DFT results

- Fe$_2$Si(10$\bar{1}$0) (#164), film 13.6 angstroms in thickness: GGA-PBE net magnetic moment μ 0.94 μB/atom
- HfSnS$_2$Se$_2$ (#6): PBE+D3(BJ) mean interlayer spacing ⟨d⟩ 5.937 angstrom
- BiInSe3 (C2/m), sheet, 2 layers: LDA E$_{vac}$ − E$_{VBM}$ 5.70 eV
- Mg$_2$Hg(100) (#62), film 9.2 angstroms in thickness: r²SCAN average DOS within approximately ±0.2 eV of the Fermi level 0.332 states/eV per atom
- InAlCO(11$\bar{2}$0) (#156), film 6.8 angstroms in thickness: GGA-PBE (remark: doubtful: it includes the strain energy of another functional's geometry) surface energy σ 1.08 J/m^2
- LiSiNO (Pca21), neutral N vacancy, 32-atom cell: GGA-PBE average nearest-neighbor outward relaxation at the defect site -0.089 angstrom, max. displacement of host atoms 0.391 angstrom
- NbRuAl$_2$ (#119), Pt$_{Ru}$, substitution level 1/8: GGA-PBE average DOS within approximately ±0.4 eV of the Fermi level 0.539 states/eV per atom
- GeBi2Te4 (R3m): rev-vdW-DF2 (remark: doubtful: the gap is so narrow that the bands may be inverted) m$_h$* (harmonic average over directions) 0.218 mₑ
- thortveitite-type Mn$_2$V$_2$O$_7$, neutral Va$_{O}$ (2-fold site), 33-atom supercell, referenced to the pure elements: GGA-PBE ΔE$_f$ 3.97 eV
- AgBiCrMoO8 (I-4): GGA-PBE V/N 13.5 Å³/atom
- hcp Cu, Zn$_{Cu}$, doped with 6.25% zinc and biaxially strained by -1.2% in the (0001) plane: GGA-PBEsol (remark: doubtful: differences from other cells or methods may come from unequal k-meshes, smearings or other settings) c 4.194 angstrom, doped-site bond distance d$_{avg}$, averaged over the 12 nearest neighbours 2.532 angstrom, volume change per atom 0.596 %
- Li3Bi (P63/mmc), neutral Bi vacancy, 24-atom cell: GGA-PBEsol average nearest-neighbor outward relaxation at the defect site 0.053 angstrom, max. displacement of host atoms 0.464 angstrom